Within RPBE//rev-vdW-DF2, the reaction Al(EtCp)Cl2* → Al(EtCp)Cl* + Cl* on Al-terminated Ni2Al3(10-11) (remark: this method puts whole depositions too far uphill) is found to have a reaction energy (each species adsorbed separately) of 0.00 eV.
the Rh(CH2CHCH2)* + O* → Rh(CH2CHCH)* + OH* step on the (100) surface of Rh was studied in r²SCAN+rVV10//rev-vdW-DF2 (remark: this method puts whole depositions too far uphill), where its reaction energy (each species adsorbed separately) equals -0.15 eV.
Within PBE0-D3(BJ) on r²SCAN+rVV10 geometries, the reaction Si-N + CH3OH → Si-OCH3 + H-N of one molecule with one Si-N bond in amorphous SiBCN with 8% H (modelled as Si28B24N54C8H10) (at one 1.79 Å bond picked as typical, with the attacked Si bonded to 4 N, and the leaving N to 3 Si at angles of 114° and 132° to the bond) (remark: the same calculation in r2SCAN+rVV10 missed its lab check on reaction energies; the glass is a bond-switching model; other bonds change too; this glass's gap and easiest reactions may be those of defects; the attacked bond doesn't fully break) is found to have a reaction energy (from the free gas and the empty glass, negative if favourable) of 1.54 eV.
Si2H6* → SiH3SiH2* + H* on Si-terminated IrSi(011) (b < a < c) with 8.9 Cl nm⁻² preadsorbed (surface cell area 1.57 nm²) was studied in RPBE//rev-vdW-DF2 (remark: not checked against measurements), where its reaction energy (each species adsorbed separately) equals -0.47 eV.
Within optB88-vdW//rev-vdW-DF2, the reaction SiF* + H* → HF* + Si* on Si-terminated ZrSi2(021) (axes c < a < b) (remark: not checked against measurements) is found to have a reaction energy (each species adsorbed separately) of 1.59 eV.
the reaction Hf(CH3O)(MeCp)2(CH3)* → Hf(cyclo[C(CH2)CHCHCHCH])(CH3O)(MeCp)(CH3)* + H* on Si-terminated HfSi(210) (axes b < c < a) was studied in r²SCAN+rVV10//rev-vdW-DF2 (remark: this method puts whole depositions too far uphill; an adsorbate's ring lies on the surface, and has nearly left its metal), where its reaction energy (each species adsorbed separately) equals 0.10 eV.
CH3CH(CH3)NCCH2* → CH3C(CH3)NCCH2* + H* on Al/Cu-terminated η2-CuAl(001) (axes b < c < a) was studied in rev-vdW-DF2 (remark: not checked against measurements), where its reaction energy (each species adsorbed separately) equals 0.75 eV.
Within PBE0-D3(BJ) on r²SCAN+rVV10 geometries, the reaction Al-O + H2 → Al-H + H-O of one molecule with one Al-O bond in Al3O3N (amorphous) (one typical 1.76 Å Al–O bond, bonded neighbours: 2 O and 2 N for the target Al, 3 Al for the outgoing O, whose back-bonds lie at 93° and 137° to the bond) (remark: the same calculation in r2SCAN+rVV10 missed its lab check on reaction energies; a learned potential made the glass; other bonds change too; the search is unsure in glasses with a metal; the attacked bond doesn't fully break) is found to have a reaction energy (from the free gas and the empty glass, negative if favourable) of 1.93 eV.
The etch step *Ga + *AsH2 + HBr(g) → *Ga-Br + AsH3(g) (HBr turning AsH2 into AsH3, with its Br going to Ga; once the site has reacted with 2 HBr) on clean In0.5Ga0.5As(110) (1.46 nm² surface cell) was studied in r²SCAN+rVV10 (remark: not checked against measurements; the alloy is an ordered stand-in), where its reaction energy (from the separated reactants to the separated products) equals 0.01 eV and its reaction energy (from the separated reactants to the adsorbed products, before desorption) equals -0.09 eV.
Within r²SCAN+rVV10//rev-vdW-DF2, the reaction Si2H6* + Cl* → SiH3SiH2* + HCl* on Si/Ti-terminated Ti5Si3(0001) (remark: not checked against measurements; run without spin, with rev-vdW-DF2's change with spin added; the program warned about an electronic state) is found to have a reaction energy (each species adsorbed separately) of 2.37 eV.
Within HSE06-D3(BJ)//r²SCAN+rVV10, the etch step (*N)2SiF2 + HF(g) + HF(g) → (*N)SiF3 + *NH + HF(g) (HF breaking the Si-N back bond, with a second HF as the proton's relay; once the site has reacted with 1 HF; the site also has a dative bond to *NH2) on β-Si3N4(0001) with a NH2 coverage of 6.0 nm⁻² and a NH coverage of 6.0 nm⁻² (1.50 nm² surface cell) (remark: not checked against measurements) is found to have a reaction energy (from the separated reactants to the separated products) of -0.54 eV and a reaction energy (from the separated reactants to the adsorbed products, before desorption) of -1.02 eV.
Within r²SCAN+rVV10, the reaction AsH2* → AsH* + H* (decomposition of an adsorbed fragment; the group's H moves to a surface Ge atom that is bonded to its site, and its As atom bonds to a surface Ge atom that is bonded to its site) at neighbouring atoms of two dimers in one row (Ge-AsH2 and Ge-H) on otherwise clean Ge(001)-2×1 (2.56 nm² cell) (remark: not checked against measurements) is found to have a reaction energy of -0.22 eV and a reaction energy (to the product, at the best site found) of -0.73 eV.
The etch step XeF2(g) → F (on 3 Ni) + XeF (on 2 Ni) (XeF2 breaking its Xe-F bond) on bare Ni(111) (0.83 nm² cell) was studied in RPBE//r²SCAN+rVV10 (remark: not checked against measurements), where its reaction energy (from the separated reactants to the product) equals -1.27 eV.
Within r²SCAN+rVV10, the reaction C2H5* → H* + C2H4(g) (β-hydride elimination; the group's β H atom goes to a surface As atom that is three or more bonds from its site) at two bonded surface atoms (In-C2H5 and bare As) on otherwise clean InAs(110) (1.57 nm² cell) (remark: not checked against measurements; the initial surface has a lower form) is found to have a reaction energy (to the separated products) of 0.90 eV and a reaction energy (to the adsorbed products, before desorption) of 0.36 eV.
the elementary step cyclo[C(CH2)CHCHCHCH]* → cyclo[C(CH)CHCHCHCH]* + H* on the Hf/N-terminated HfN(100) surface was studied in optB88-vdW//rev-vdW-DF2 (remark: not checked against measurements), where its reaction energy (each species adsorbed separately) equals 0.77 eV.
adsorbed cyclo[C(CH2CH3)(SiH3)CHCHCHCH] → adsorbed ethylcyclopentadienyl + adsorbed SiH3 on NiSi(010), Ni/Si-terminated, axes b < a < c was studied in r²SCAN+rVV10//rev-vdW-DF2 (remark: not checked against measurements; a pose with a barely broken bond is lower), where its reaction energy (each species adsorbed separately) equals -0.23 eV.
Within optB88-vdW//rev-vdW-DF2, the reaction TaNI4* + H* → TaNI3* + HI* on N-terminated ε-TaN(10-11) (remark: this method puts whole depositions too far uphill) is found to have a reaction energy (each species adsorbed separately) of 1.17 eV.
the reaction SiH4* + F* → SiH3* + HF* on Ir(211) precovered with 12.8 F per nm² (1.09 nm² cell) was studied in RPBE//rev-vdW-DF2 (remark: not checked against measurements; the layer rearranges into a higher form than its reference, and a lower one may exist; a pose with a barely broken bond is lower; an adsorbed state may be short-lived; it may split as it lands; the products may have a lower form, or attract), where its reaction energy (each species adsorbed separately) equals -0.86 eV.
the reaction Pt(CH2CHCH2)* → Pt* + CH2CHCH2* on Pt(111) was studied in optB88-vdW//rev-vdW-DF2 (remark: this method puts whole depositions too far uphill), where its reaction energy (each species adsorbed separately) equals 0.37 eV.
the reaction Al(C2H5)2Cl* → Al(C2H5)2* + Cl* on Al/Ru-terminated RuAl(110) was studied in rev-vdW-DF2 (remark: this method puts whole depositions too far uphill), where its reaction energy (each species adsorbed separately) equals 0.12 eV.
The etch step (*Si)(*SiH)SiI2 + I2(g) → (*Si)SiI3 + *SiHI (I2 breaking the Si-Si chain bond; once the site has reacted with 1 HI) on slab of Si(110) whose top-layer atoms are each capped with one H (1.25 nm² surface cell) was studied in rev-vdW-DF2//r²SCAN+rVV10 (remark: not checked against measurements; other bonds change too), where its reaction energy (from the separated reactants to the product) equals -2.56 eV.
the reaction Al(N(CH3)2)2* → Al(N(CH3)2)* + N(CH3)2* on Al-terminated D023-ZrAl3(110) was studied in optB88-vdW//rev-vdW-DF2 (remark: this method puts whole depositions too far uphill), where its reaction energy (each species adsorbed separately) equals 0.06 eV.
scission of surface-bound W(C2H5)F into surface-bound WF and C2H5 on W(110) was studied in RPBE//rev-vdW-DF2 (remark: this method puts whole depositions too far uphill), where its reaction energy (each species adsorbed separately) equals 0.03 eV.
Within r²SCAN+rVV10//rev-vdW-DF2, the reaction Sc(Me-amd)3* + H* → Sc(Me-amd)2* + HMe-amd* on Sc/Si-terminated ScSi(010) (axes c < a < b) (HMe-amd: N,N'-dimethylacetamidine, Me-amd: N,N'-dimethylacetamidinate) (remark: this method puts whole depositions too far uphill) is found to have a reaction energy (each species adsorbed separately) of 0.64 eV.